Calculated properties

1. In dangling bond with two P and one O back bonds near the interface between Al2O3 and In-terminated InP(001), 0.4 Å into the InP from interface 2, the lower cation-terminated (001) face of InP against Al2O3, total charge +1, reaction: In-H + H on an anion → bare In + H2: r²SCAN (remark: one path at one site in one model; not checked against measurements) ΔE of the initial state vs. lone neutral DB, free H2 and one hole at E_VBM(InP) -1.55 eV, relative TS energy (reference: neutral dangling bond alone + H2 gas + hole at Ev of InP) -0.89 eV, FS energy vs. bare neutral DB, H2(g) and a hole at the InP VB edge -1.20 eV
2. amorphous oxide with a metal composition of In:Ga:Zn = 1:4:1, O atom (neighbours Ga at 1.85 Å (which has 4 O), Ga at 1.95 Å (5 O), In at 2.10 Å (5 O); 2.66 Å from the defect) at an O vacancy (charge 0; the missing O was bonded to 3 In and 1 Ga; nearest metals Ga at 1.6 Å, In at 1.8 Å, In at 2.6 Å, In at 2.7 Å and Ga at 3.2 Å): LAK ΔSCF on r2SCAN geometries (remark: not checked against measurements; a learned potential made the glass) O 1s core-level binding energy shift relative to the O average in the defect-free film 0.11 eV
3. alpha-quartz SiO2, S–O defect pair (S_O–O_i), charge -1, spin 1/2, about C1 symmetry, nucleus: O with 2 Si at 1.62 Å, 2.77 Å from the atom with the most spin: PBEsol on HSE06 geometries (remark: this charge is never the stable one) ¹⁷O Fermi contact term -8.10 MHz, ¹⁷O anisotropic HFCC A_aniso (A∥ = A_iso + 2A_aniso) -3.29 MHz, ¹⁷O nuclear quadrupole coupling e²Qq/h -5.56 MHz, Voronoi spin population of the atom 0.025 electrons
4. α-quartz GeO2 in P3121, Al on Ge's site next to Al on Ge's site, charge -1, spin 1/2, about C1 symmetry, nucleus: Ge with 4 O at 1.70 to 1.75 Å, 3.66 Å from the atom with the most spin: r2SCAN on HSE06 geometries e²qQ/h of ⁷³Ge 24.4 MHz, Voronoi spin population of the atom -0.001 electrons
5. amorphous Ga-Zn oxide (Ga:Zn = 5:1), Ga atom (with a share of the trapped electrons; neighbours O at 1.86, 1.91 and 1.92 Å; nearest metal Ga at 2.49 Å; 1.53 Å from the defect) at an O vacancy (charge 0; the missing O was bonded to 3 Ga; nearest metals Ga at 1.5 Å, Ga at 1.5 Å, Ga at 2.4 Å, Ga at 2.9 Å and Ga at 3.3 Å): r²SCAN (remark: such values missed their lab check; a learned potential made the glass) nuclear quadrupole coupling constant C_Q of ⁷¹Ga -18.8 MHz, EFG asymmetry parameter η 0.23
6. orthorhombic iridium silicide (IrSi) in Pnma, no. 62, Cr diffusion via vacancies, Ir sublattice, paired with V_Ir, lattice parameters b < a < c, rich limits at the elemental references or the onset of spontaneous vacancy formation, other compounds not considered: optB86b-vdW on r2SCAN geometries (remark: the same calculation in r2SCAN missed its lab check; diffusion in real samples may be far faster) activation energy for diffusion including vacancy formation in the iridium-rich limit 4.38 eV, activation energy for diffusion including vacancy formation in the silicon-rich limit 3.08 eV
7. substrate-free film of 6 cation layers cut parallel to (0001) from a wurtzite-type ZnO crystal (P63mc), adsorption of NH2⁻ at the positive polar face and H⁺ at the opposite face, each at an areal density of 3 per 36 Å², 2×2 cell: r2SCAN+rVV10 (remark: not checked against measurements; the relaxation didn't fully converge) mean bond length in cation plane 1 from the P+ surface 2.057 Å, mean bond length in cation plane 2 from the P+ surface 1.974 Å, mean bond length in cation plane 3 from the P+ surface 1.975 Å, mean bond length in cation plane 4 from the P+ surface 1.975 Å, mean bond length in cation plane 5 from the P+ surface 1.978 Å, mean bond length in cation plane 6 from the P+ surface 1.970 Å
8. Si3N4(0001) (β phase, NH2: 6.0 nm⁻², NH: 6.0 nm⁻²), W atom (in C8H20N3W; bonded to 3 N, and to N of the surface) of the adsorbed product of the step N-W(NtBu)2(NMe2)* + NH3 → N-W(NtBu)2(NH2)* + HNMe2 (earlier: W(NtBu)2(NMe2)2 binds at N-H and loses NMe2 as HNMe2), areal coverage of 0.67 per square nanometer: PBEsol ΔSCF on r2SCAN+rVV10 geometries (remark: not checked against measurements; the product may have lower forms; less sure for a transition metal in a compound) core-level W 4f7/2 binding-energy shift (relative to W bonded to 4 N in gaseous W(NtBu)2(NMe2)2) -0.70 eV
9. reaction Ir(MeCp)(cod)* → Ir(MeCp)* + cod* on Ir(211) precovered with 7.7 O per nm², 1.82 nm² cell, cod: 1,5-cyclooctadiene: rev-vdW-DF2 (remark: this method missed its lab check on clean surfaces' barriers; an adsorbed state may be short-lived; DFT didn't follow the whole path) activation energy from the adsorbed reactant 1.17 eV
10. clean Rh(111) surface, band of the up-and-down vibration of H bonded to three Rh (one mode per cell) at the reacting site before the step Cl* + H* → HCl (earlier: HCl dissociates at a bond to H), computational cell 1.0 nm² in area: rev-vdW-DF2 (remark: such values missed their lab check in r2SCAN+rVV10) harmonic vibrational frequency 1116 cm⁻¹
11. bond scission of adsorbed CHCHCHCHC that gives CCHCHCHC* and H* on platinum (111): rev-vdW-DF2 (remark: not checked against measurements) reaction energy at infinite separation of the adsorbed species -0.16 eV
12. B substituting for Si, plus added H, near the SiO2/Si(001) interface in structural model 3, 3.5 Å from interface 1 on the Si side: HISS (remark: one site in one model; the same calculation in HSE06 missed its lab check) Et − Ev (0/-1), Si 1.19 eV
13. wurtzite GaN in P63mc, interstitial Ta, net spin 1 μB at charge +4 and 0 μB at charge +3, in a metastable form at charge +3: r²SCAN (remark: the same atoms are lower as another defect) generalized coordinate change ΔQ, charge states +4/+3 7.72 amu^½ Å, largest atomic displacement between the +4 and +3 charge states 0.44 Å
14. SiH3SiH2* on I-precovered Mo(321), 6.3 I nm⁻², slab area 1.11 × 10⁻¹⁴ cm² per cell: r2SCAN+rVV10//rev-vdW-DF2 (remark: the same calculation in rev-vdW-DF2 missed its lab check on clean surfaces; the layer rearranges into a higher form than its reference, and a lower one may exist; an adsorbate has partly split) formation energy referenced to gas-phase SiH4 and H2 -2.01 eV
15. underdense amorphous InGaZnO4 of density 5.24 g/cm³, O atom (neighbours Ga at 1.85 Å (which has 4 O), Ga at 1.93 Å (5 O), Zn at 2.12 Å (4 O), In at 2.25 Å (6 O); 3.6 Å from the defect) at an O vacancy (charge 0; the missing O was bonded to 2 In and 1 Ga; nearest metals In at 1.7 Å, In at 1.8 Å, Ga at 2.2 Å, Ga at 2.9 Å and In at 3.4 Å): r2SCAN with a full core hole (remark: such values missed their lab check; a learned potential made the glass) ΔE_onset (O K-edge XAS, relative to the same atom without the defect) -0.30 eV, O K-edge NEXAFS centroid shift referenced to the same atom without the defect 0.35 eV
16. the reaction HCOOH* → HCOO* + H* on Ru(0001) precovered with 5.9 Cl per nm², 1.02 nm² cell: harmonic transition-state theory on r2SCAN+rVV10//rev-vdW-DF2 (remark: the same calculation in rev-vdW-DF2 missed its lab check on clean surfaces' barriers) lg(k_fwd/s⁻¹) at 200 °C 10.0, lg(k_fwd/s⁻¹) at 300 °C 10.5, lg(k_fwd/s⁻¹) at 400 °C 10.9, log10 of the site-normalized backward rate constant in s⁻¹ at unit coverages, 300 °C 3.5
17. amorphous In-Zn oxide (In:Zn = 1:5), In atom (with a share of the trapped electrons; neighbours O at 2.08, 2.16 and 2.24 Å; nearest metal Zn at 2.68 Å; 1.25 Å from the defect) at an O vacancy (charge 0; the missing O was bonded to 2 In and 2 Zn; nearest metals In at 1.2 Å, Zn at 2.0 Å, In at 2.5 Å, Zn at 2.7 Å and Zn at 3.6 Å): r²SCAN (remark: a learned potential made the glass) increase in s-electron count within the atomic sphere relative to the same atom without the defect 0.20
18. one additional C atom incorporated in an amorphous TiSi matrix, single cell, lowest-energy configuration, local environment Ti (2.06, 2.10, 2.13, 2.19, 2.19, 2.21 Å): r²SCAN (remark: a most stable site has a host atom moved to another place, and a lower one may have been missed; a learned potential made the glass) carbon vibrational wavenumber in the fixed host (lowest of three modes) 517 cm⁻¹, C vibrational frequency (host atoms fixed, middle of three modes) 545 cm⁻¹, highest of the three C vibrational frequencies with host atoms fixed 590 cm⁻¹
19. protolytic elimination of HCl from WOCl4 + CH3CH2OH to form WO(CH3CH2O)Cl3 in the gas phase: transition-state theory with Eckart tunneling on PBE0-D3(BJ)//ωB97X-D3(BJ) (remark: the same calculation in ωB97M-V missed its lab check on rates; overstated, as the saddle lies below the reactants) common logarithm of the high-pressure limiting rate coefficient in cm³ molecule⁻¹ s⁻¹ at 100 °C -13.5, common logarithm of the high-pressure limiting rate coefficient in cm³ molecule⁻¹ s⁻¹ at 200 °C -13.8, common logarithm of the high-pressure limiting rate coefficient in cm³ molecule⁻¹ s⁻¹ at 300 °C -13.9, common logarithm of the high-pressure limiting rate coefficient in cm³ molecule⁻¹ s⁻¹ at 400 °C -14.0
20. aluminum nitride (AlN), Fe-on-Al substitution (Fe_Al), orientation-averaged, defect charge +2, spin moment 3 μB, concentration 1·10²⁰ cm⁻³, neglecting scattering by free electrons and holes: r2SCAN + T-matrix and Boltzmann transport (remark: this method missed its lab check on dopants that give free carriers; leaves out scattering by the defect's spin or reorientation; rough, as its electronic state depends on the k-points; the force constants are rough) lattice thermal conductivity at 300 K with defect scattering from the mass difference only 229 W m-1 K-1
21. Pt_Si in TiSi(210) (Si/Ti-terminated, site depth 0.7 Å), axes b < c < a: RPBE on rescaled rev-vdW-DF2 geometries (remark: the same calculation in rev-vdW-DF2 missed its lab check on pure metals) energy to replace one silicon atom with platinum using the elemental solids as reservoirs 0.05 eV, ΔE_seg (this site minus the equivalent site at 5.0 Å depth) -0.31 eV
22. a single Nb adatom at a close-packed step of Au(100): r2SCAN+rVV10 (remark: this method missed its lab check on metal adatoms; a lower site may have been missed; the adatom is metastable, as it's lower once it enters or rearranges the surface) adsorption energy at the base of the step, with respect to an isolated atom (negative means binding) -4.826 eV
23. alpha-Al2O3 in R-3c, Ga on Al's site next to Mg on Al's site, charge 0, spin 1/2, about C1 symmetry, nucleus: Mg with 6 O at 1.94 to 2.07 Å, part of the defect, 2.02 Å from the atom with the most spin: HSE magnesium-25 quadrupole coupling constant eQV_zz/h 5.13 MHz, EFG asymmetry parameter η 0.88, Voronoi spin population of the atom -0.002 electrons, integrated s spin density inside the atomic PAW sphere -0.001 electrons, p contribution to the site's PAW-sphere spin magnetisation -0.001 electrons
24. oxidative reaction of the ClO⁻ ion with the Ge–Ge linkage of GeH(OH)2–GeH3 (a molecular model of germanium) in aqueous medium, reactants plus 3 explicit H2O, etchant conc. 1 M, multistep oxidative route: r2SCAN-D4/SMD//B3LYP-D4 (remark: this method missed its lab check; only the oxidant's O transfer was searched, and its Cl transfer may be much faster; ωB97M-V's barriers for Ge and SiGe are far above those from measured etch rates) effective activation Gibbs energy at 25 °C (maximum rise above the lowest preceding minimum, reactants included) 40.9 kJ mol⁻¹, log10 of the Eyring rate constant per bond (s⁻¹) at 25 °C and 1 M etchant 5.6
25. gas-phase dissociation Hf(SiH3)(NMe2)3 → Hf(SiH3)(NMe2)2 + NMe2: r2SCAN-D4//ωB97X-D3(BJ) (remark: not checked against measurements) BDE at 0 K 4.14 eV
26. cubic vanadium nitride (VN) in Fm-3m, no. 225, stretched along [100], otherwise unconstrained: r²SCAN (remark: in r2SCAN the structure is unstable, or nearly so, even before it's strained) Young's modulus E in the linear elastic regime 575 GPa
27. cubic NiAl intermetallic in Pm-3m, no. 221, F-O pair (both atoms off-center substitutionals on Ni sites), CsCl-type, 108 sites, relaxed pair distance 2.39 Å, unrelaxed site spacing 4.05 Å, sharing 2 host nearest neighbours, F neighbours 2 Al, O neighbours 4 Al + 1 Ni: PBEsol on rescaled r2SCAN geometries (remark: not checked against measurements; may include binding to the vacancies beside the guests; the interaction reaches far, so further shells and periodic images may matter) binding energy (positive for attraction) 0.439 eV
28. gas-phase ligand exchange between SiH2I2 and BCl3 to form SiHClI2 and BHCl2: r2SCAN-D4//ωB97X-D3(BJ) (remark: not checked against measurements) activation enthalpy at 298 K relative to the separated reactants on the singlet surface 82.2 kJ mol⁻¹
29. c-In2O3, Ga–N defect pair (Ga_In–N_O), charge 0, spin 1/2, on the In site with 6 O at a mean 2.19 Å, about C1 symmetry, nucleus: In with 5 O at 2.15 to 2.23 Å and 1 N at 2.18 Å, 2.18 Å from the atom with the most spin: PBEsol on HSE06 geometries (remark: the sign means little, as η is near 1) indium-115 quadrupole coupling constant eQV_zz/h 134 MHz
30. Si(100)-(2×1), with one Br on each dimer atom, surface Br atom (bonded to Mo of the adsorbate; 2.5 Å above the adsorbate-free surface's top heavy atom) beside reacted MoO2Cl2 (turned into BrCl2MoO2 (with Br from the slab, on Si)), coverage 0.85 per nm²: PBEsol ΔSCF on r2SCAN+rVV10 geometries (remark: its lab check passed, but had no case like this; other products may be lower; less sure, as electrons probably drifted into a level that the hole pulls down) Br 3d5/2 core-level binding energy (CLBE, from the surface's pre-adsorption vacuum level, aligned to one measured peak) 74.14 eV
31. Si2N2O (amorphous), reaction Si-O + CH3OH → Si-OCH3 + H-O of one molecule with one Si-O bond, site selected as typical, Si–O distance 1.64 Å, first shell of 1 O and 3 N for the attacked Si and 2 Si for the leaving O, Si–O–Si = 114°: r2SCAN+rVV10 (remark: a learned potential made the glass; the attacked bond doesn't fully break; a higher saddle may lie on the way) calculated Γ-point band gap of the cell at the transition state 3.32 eV
32. Cu(H2PO4)2(H2O)3(aq) + H2PO4⁻ = Cu(H2PO4)3(H2O)2⁻ + H2O, ligand, in any protonation state: phosphate: ωB97M-V/SMD//B3LYP-D4 with 12 explicit outer waters (remark: this method missed its lab check; the method's mean absolute error on like measurements is 2.5 log units; a species may have a lower form) log K for binding at 25 °C 2.0, standard free energy of reaction (ΔG°_r, 25 °C) -11.6 kJ mol⁻¹